ordered RbCl0.5Br0.5 (space group #123), (110) slab, t_film = 5.8 Å by DFT (PBE) => mean distance to the nearest neighbour 3.398 Å, distance between the film's outermost nuclei 3.041 Å, shortest distance between two atoms 3.343 Å